Computed values

According to MS-B86bl, a (0001) thin film of Ru₄Co intermetallic (approximately 11 Å thick, {111} in cubic notation, with iron replacing the outermost ruthenium) (remark: doubtful) has a workfunction of 4.22 eV.
According to r2SCAN meta-GGA, As substituting for O in a sheet of GeO (6.25% As) has a workfunction of 5.16 eV.
At the OFR2 level, the (0 0 1) face of PdCuSn intermetallic in I4/mmm (20.3-Å-thick slab) shows a workfunction of 4.45 eV.
At the r²SCAN+SOC level, the (101) surface of Hf5N4 in I4/m (11.5 Å film) shows a workfunction of 3.31 eV.
At the HSE06 hybrid DFT level, the (100) surface of LaZnRhGe2 in I-4m2 (8.3 Å film) shows a workfunction of 3.59 eV.
At the r2SCAN meta-GGA level, the (10-10) face of HfV₂B₆ (hafnium vanadium boride) in P6/mmm (9.1-Å-thick slab) shows a workfunction of 5.37 eV.
According to r²SCAN+rVV10, the (100) surface of CaZn3Ga in I4mm (6.3 Å film) has a workfunction of 3.88 eV.
At the HSE06 hybrid DFT level, the (0001) face of Sc₄Ir₃ intermetallic in R-3m (7.3-Å-thick slab) shows a workfunction of 2.86 eV.
According to HSE06 hybrid DFT, the Sc₆As₂S (0 1 0) surface in C2/m (5.6-Å-thick slab) has a workfunction of 3.44 eV.
According to HISS, a (110) film of BaSrIn (about 14 Å thick, with Na for the outermost Ba) has a workfunction of 2.74 eV.
At the MS1 level, the (100) surface of SrRuIrGa2 in I-4m2 (6.4 Å film) shows a workfunction of 3.87 eV.
At the r²SCAN+SOC level, the (101) surface of Sc3Pt2In in P4/mmm (6.3 Å film) shows a workfunction of 3.86 eV.
At the BLYP level, a (001) thin film of Mg₂ZnO₃ (magnesium zinc oxide) (approximately 13 Å thick, {100} in cubic notation, with mercury replacing the outermost zinc) (remark: doubtful) shows a workfunction of 2.30 eV.
According to r²SCAN+D3(BJ), a sheet of NiTe in R3m (2 layers) has a workfunction of 4.72 eV.
According to HSE06 hybrid DFT, the (1 1 0) face of MgScIrNi intermetallic in F-43m (8.8-Å-thick slab) has a workfunction of 3.90 eV.
At the HSEsol level, the (1 1 0) face of Ru₂IrSi₃ (ruthenium iridium silicide) in P4/mmm (10.4-Å-thick slab) shows a workfunction of 4.94 eV.
At the DFT (PBEsol) level, the (0 0 1) face of Fe₃PdNi₆ intermetallic in P2₁/m (8.2-Å-thick slab) shows a workfunction of 4.61 eV.
At the r2SCAN meta-GGA level, the (1 1 0) face of VCrIrSi (vanadium chromium iridium silicide) in F-43m (4.1-Å-thick slab) (remark: doubtful) shows a workfunction of 4.64 eV.
At the r²SCAN+D3(BJ)-ATM level, the LaIrSbO (1 0 1) surface in P4/nmm (7.6-Å-thick slab) shows a workfunction of 3.70 eV.
At the r2SCAN meta-GGA level, the (1 0 0) face of HfVO₄ (hafnium vanadium oxide) in Pmmm (7.7-Å-thick slab) shows a workfunction of 4.33 eV.
At the r2SCAN meta-GGA level, the (1 0 0) face of LaRuIrGa₂ intermetallic in I-4m2 (8.7-Å-thick slab) shows a workfunction of 4.18 eV.
At the HSE06 hybrid DFT level, a (100) thin film of SrPtAuSn₂ intermetallic (roughly 9 angstroms thick, using the ordered phase's crystallographic axes, outermost tin atoms replaced by germanium) shows a workfunction of 4.03 eV.
According to BEEF-vdW, a sheet of Sc4C2F3 in P-3m1 (1 layer) has a workfunction of 4.38 eV.
At the HSE12s level, the (11-20) face of Fe₂Co₂Ni intermetallic in R3m (6.2-Å-thick slab) (remark: doubtful) shows a workfunction of 3.69 eV.
At the HSE06 hybrid DFT level, the (10-10) face of CaNi₂Ga intermetallic in P6₃/mmc (10.6-Å-thick slab) shows a workfunction of 3.27 eV.
According to r2SCAN meta-GGA, the (1 1 0) face of MoP (molybdenum monophosphide) in I4₁md (5.6-Å-thick slab) has a workfunction of 4.44 eV.
According to r2SCAN meta-GGA, the (1 0 0) face of MnCo₃ intermetallic in I4/mmm (8.6-Å-thick slab) (remark: doubtful) has a workfunction of 4.43 eV.
At the HSE06 hybrid DFT level, the (1 0 0) face of CaCoNiGe₂ (calcium cobalt nickel germanide) in I-4m2 (4.0-Å-thick slab) shows a workfunction of 3.86 eV.
At the HSE06 hybrid DFT level, the (1 0 1) face of HfMoN (hafnium molybdenum nitride) in P4/nmm (8.8-Å-thick slab) shows a workfunction of 4.34 eV.
According to r²SCAN-L, the (1 0 0) face of AuAg₄In intermetallic in C2/m (17.3-Å-thick slab) (remark: doubtful: the k-mesh, or the interpolation on it, may be too coarse) has a workfunction of 4.07 eV.
According to DFT-LDA, the (010) surface of TaW4Mo in P21/m (8.9 Å film) has a workfunction of 4.97 eV.
According to DFT (PBEsol), the (0 0 1) face of Ca₂Ir₂GaAl intermetallic in C2/c (8.3-Å-thick slab) has a workfunction of 3.60 eV.